Simulation summary

## La4IrO7 (space group C2/m), at 4 GPa
MACE-MPA-0 (machine-learned potential) results
mean atomic volume: 15 Å3/atom

## Sb4S3 (space group R-3m, rhombohedral), -2% (0001) biaxial strain
rev-vdW-DF2 results
energy relative to the unstrained structure: 5.706 meV per atom
direction-averaged in-plane stress σip (positive for tension): -1.738 GPa

## Fe2Mn3Pt2Ni (space group Pmm2, orthorhombic), +3% (001) biaxial strain
r2SCAN results
net magnetization: 2.2 μB per atom

## Ti2NbAl5 (space group I4/mmm, tetragonal), shear strain of +2.25% between the [100] and [001] directions
PBEsol results
average DOS within approximately ±0.2 eV of the Fermi level: 0.628 states/eV per atom
energy relative to the unstrained structure: 2.763 meV per atom
shearing stress: 2.495 GPa